r2SCAN run on θ-CuAl2 with S substituted on Cu sites at the (101)[010] symmetric tilt grain boundary, A = 0.92 nm² per solute (remark: not checked against measurements; a lower structure of the clean boundary exists; the solute relaxes over 1 Å off that site) finished: segregation energy from its most stable form, off the lattice sites beside an empty Cu site, in bulk CuAl2 (negative if bound) (most stable site) = -0.55 eV